Computed values

Crystal	Case	Method	Remark	Result
the Σ5 (430)/(100)[001] asymmetric tilt grain boundary in CsCl-type RhAl	-	RPBE	not checked against measurements	interfacial energy of the grain boundary 1.444 J m⁻²
aqueous [Ni(C3H2O4)(OH)(H2O)3]⁻	octahedral, triplet, ligand bound by 2 carboxyl O; ligand, in any protonation state: malonate	B3LYP-D4/C-PCM with no outer waters	-	internuclear distance between the most positively charged H and the O bonded to it 0.971 angstrom; zero point energy EZP 366.8 kJ/mol; CN_Ni 6
C6* (chain) → CCCCC* + C* on Rh(111)	chain-C6: a chain of bare carbon atoms	rev-vdW-DF2	this method missed its lab check	forward barrier Ea,fwd, referenced to the adsorbed reactant 1.20 eV
gas-phase dissociation Mo(EtCp)(CO)2(NO)⁻ → Mo(EtCp)(CO)2 + NO⁻	-	ωB97M-V//ωB97X-D3(BJ)	not checked against measurements	dissociation energy D_0 3.81 eV
molecular O2 interstitial defect in amorphous GaZnO (Ga/Zn = 1/1)	for EF at the CB minimum and a reservoir of O2 gas, at the edge of a void where it settles at charge 0 as triplet O2 with a 2.46 Å O–Zn bond, the remaining O having zero metal coordination	HISS	a learned potential made the glass; not checked against measurements, and a related check on crystals missed; without dispersion; one site in one model	E^f (q = 0) 0.71 eV; E^f (q = -1) -0.41 eV; E^f (q = -2) -1.68 eV
gas-phase dissociative ionization e⁻ + SbH2Me → SbH2⁺ + CH3 + 2 e⁻	-	CCSD(T)//ωB97X-D3(BJ)	not checked against measurements	thermochemical reaction threshold ΔE(0 K) 10.95 eV
O vacancy near the interface of the (001) face of monoclinic HfO2 on amorphous SiO2	at a depth of 4.8 Å in amorphous SiO2 from interface 1, 2-fold coordinated by Si	TASK	one site in one model; the same calculation in HSE06 missed its lab check	spacing of the (q/q−1) and (q+1/q) charge transition levels, U_eff = ε(q/q−1) − ε(q+1/q), at q = +1 -0.38 eV
aluminum nitride	C on the N site paired with Li on the Al site, lowest-energy configuration for each charge state	HSE	not checked against measurements	formation energy relative to the unstrained crystal at -1.5% hydrostatic volume strain, charge -1, Fermi energy at the valence band edge 124 meV; formation energy relative to the unstrained crystal at +1.5% hydrostatic volume strain, charge -1, Fermi energy at the valence band edge -132 meV; strain-induced shift in formation energy under -2% in-plane biaxial strain on (001), q = -1, EF = E_VBM 642 meV; strain-induced shift in formation energy under +2% in-plane biaxial strain on (001), q = -1, EF = E_VBM -685 meV; ΔE^f (q = -1, EF = Ev, σ ∥ [100], ε = -1%) 120 meV; ΔE^f (q = -1, EF = Ev, σ ∥ [100], ε = +1%) -124 meV